{"formula": "CdPb3Zr5", "sg": "P63/mcm", "xc": "r2SCAN meta-GGA", "ΔE_f [eV per atom]": -0.4}
{"formula": "ordered WSe1.5S0.5", "sg": "P-6m2", "xc": "optB86b-vdW", "ΔE_f [eV per atom]": -0.6}
{"formula": "BIr3Os", "sg": "P3m1", "xc": "r2SCAN meta-GGA", "ΔE_f [eV per atom]": -0.1}
{"formula": "Ca3H2Sn", "sg": "Cmcm", "xc": "r2SCAN meta-GGA", "ΔE_f [eV per atom]": -0.7}
{"formula": "BaSn3Zn", "sg": "I4mm", "xc": "r2SCAN meta-GGA", "ΔE_f [eV per atom]": -0.4}
{"formula": "calcium pentafluoroaluminate", "sg": "P21/m", "xc": "r2SCAN meta-GGA", "ΔE_f [eV per atom]": -4.0}
{"formula": "laitakarite (Bi4Se3)", "sg": "R-3m", "xc": "vdW-DF-cx", "ΔE_f [eV per atom]": -0.3}
{"formula": "AlCuMg", "sg": "Imma", "xc": "DFT (PBEsol)", "ΔE_f [eV per atom]": -0.2}
{"formula": "Cl2InLiTe", "sg": "Pmn21", "xc": "r2SCAN meta-GGA", "ΔE_f [eV per atom]": -1.3}
{"formula": "barium tellurite", "sg": "C2/c", "xc": "r2SCAN meta-GGA", "ΔE_f [eV per atom]": -2.1}
{"formula": "LuSbTe", "sg": "P4/nmm", "xc": "r2SCAN+rVV10", "ΔE_f [eV per atom]": -1.1}
{"formula": "Ga3Zr2", "sg": "Fdd2", "xc": "r2SCAN meta-GGA", "ΔE_f [eV per atom]": -0.7}
{"formula": "orthorhombic strontium tin oxide", "sg": "Pnma", "xc": "r2SCAN+rVV10", "ΔE_f [eV per atom]": -2.6}
{"formula": "bixbyite-type chromium sesquioxide", "xc": "r2SCAN+U", "ΔE_f [eV per atom]": -2.3, "experiment": "Cr2O3 (R-3c): formation enthalpy -270 kcal/mol (298 K)"}
{"formula": "thorianite (thorium(IV) oxide)", "xc": "HSE06 hybrid DFT", "ΔE_f [eV per atom]": -4.0, "experiment": "formation enthalpy -1226.4 kJ/mol (fluorite, 298 K, combustion calorimetry)"}
{"formula": "Ba4KOSb3", "sg": "I4/mcm", "xc": "r2SCAN+rVV10", "ΔE_f [eV per atom]": -1.6}